{"formula": "monoclinic HfO2", "case": "(Lu_Hf–Si_Hf) defect complex, charge 0, spin 1/2, about C1 symmetry, nucleus: Hf with 7 O at 2.02 to 2.32 Å, 2.11 Å from the atom with the most spin", "xc": "DD-PBE0 on HSE06 geometries", "remark": "a lower, rearranged state exists", "site spin magnetisation (Voronoi-cell integration) [electrons]": -0.001}
{"formula": "hydroxylated hexagonal La2O3(0001), with 10.0 OH per nm²", "case": "C atom (in C9H24HfN3; bonded to 3 H and N; one of 3 alike) of the adsorbed product of the step O-H* + Hf(NEtMe)4 → O-Hf(NEtMe)3* + HNEtMe, coverage 0.83 per nm²", "xc": "PBEsol ΔSCF on r2SCAN+rVV10 geometries", "remark": "not checked against measurements; one of several forms of this termination; the surface is metastable, as it has a lower form; the product may have lower forms; a little less sure, as it converged slowly", "C 1s CLS referenced to C bonded to 3 H and N in free Hf(NMeEt)4, average of 4 like atoms [eV]": -1.53}
{"formula": "CH_ad on the Si termination of tetragonal WSi2(112) already bearing F adatoms at an areal density of 4.8 nm⁻²", "case": "supercell area of 1.24 nm²", "xc": "r2SCAN+rVV10//rev-vdW-DF2", "remark": "the same calculation in rev-vdW-DF2 missed its lab check on clean surfaces; the surface itself rearranges", "coverage-induced change in adsorption energy from the clean surface (positive if weaker) [eV]": 0.11}
{"formula": "reaction N2H4* → 2 NH2* on Ru(0001) precovered with 1.3 cod per nm²", "case": "1.59 nm² cell, cod: 1,5-cyclooctadiene", "xc": "optB88-vdW//rev-vdW-DF2", "remark": "the same calculation in rev-vdW-DF2 missed its lab check on clean surfaces' barriers; the clean surface's cell may differ in width", "change in transition-state energy from the clean surface, with both energies relative to the gas [eV]": 0.42}